crystal	symmetry	case	functional	remark	result
Al5P3As2	Imm2	-	DFT-PBEsol	doubtful	electron effective mass m* 0.32 m_0
HfTiZr2O8	I-42m	-1.5% biaxial strain in the (110) plane	DFT-PBE	-	strain perpendicular to the (110) plane 1.923 %
Cd2Al3GaS8	C2	-	PET-OMAD-S (machine-learned potential)	-	volume 22.1 Å³/atom
monoclinic ordered TiSi0.5Ge0.5	C2/m	-	DFT-r2SCAN	-	DOS within ~0.2 eV of E_F 0.535 states/eV per atom; mean carrier speed at the Fermi energy 3.791 10⁵ m/s
monoclinic Li2HfO3 (lithium hafnate)	C2/m	+3% biaxial (001) strain at constant perpendicular cell length	DFT (LDA)	-	ε_s 22.8
monoclinic Fe3 O10 P2	C2/m	uniaxial strain ∥ [100]: +2%, transverse dimensions constant	BLYP	-	computed bandgap 0.00 eV
monoclinic As2 Li1 O7 Sc1	C2	uniaxial strain ∥ [100]: +2.4%, transverse dimensions constant	DFT-PBEsol	-	average nearest-neighbor distance ⟨d_NN⟩ 1.768 angstrom; smallest first-neighbour distance of lithium 2.111 angstrom; maximum first-shell bond length around lithium 2.198 angstrom
monoclinic O4 Ti1 W1	P2_1/c	-	LAK	-	DOS within ~0.4 eV of E_F 0.526 states/eV per atom
PbCaRu2O6	I-42m	-2% uniaxial strain along [100]	DFT-PBE	-	c-axis length 8.070 angstrom; ρ 7.497 g/cm^3; average nearest-neighbor distance ⟨d_NN⟩ 2.098 angstrom; smallest first-neighbour distance of oxygen 1.995 angstrom; maximum first-shell bond length around oxygen 2.019 angstrom; average lateral strain 0.680 %
rock-salt magnesium telluride	-	initial structure: P3221	PBE+D3(BJ)	doubtful	compression modulus 55 GPa
rhombohedral bismuth ferrite	-	-2.25% biaxial (0001) strain at constant perpendicular cell length	DFT-PBE	doubtful	computed minimum direct band gap 0.949 eV
cubic Cu3 Mn1	Pm-3m	-	DFT-PBE	not the ground state; without LO-TO splitting	highest-frequency Γ mode without LO–TO splitting 234 cm-1